Within r2SCAN, Ti→Al substitution (Ti in place of Al) at the Σ3 (112)[1-10] symmetric tilt GB in CsCl-structure NiAl (solute on the most highly compressed Al site, 0.80 nm² of boundary per solute atom) (remark: not checked against measurements) is found to have an impurity segregation energy with respect to a substitutional lattice site in bulk NiAl (negative if bound) of -0.06 eV.